Calculated properties

Crystal  Space group  Case  Functional  Result
Pd5InAs  P4/mmm  (112) surface  BEEF-vdW, on RPBE's structures  adsorption energy of H by BEEF-vdW -0.35 eV; adsorption energy of O by BEEF-vdW 1.31 eV; adsorption energy of H less that of O by BEEF-vdW -1.66 eV
Zr3Hg  Pm-3n  (100) surface, slab: large  BEEF-vdW, on RPBE's structures  adsorption energy of H by BEEF-vdW -0.98 eV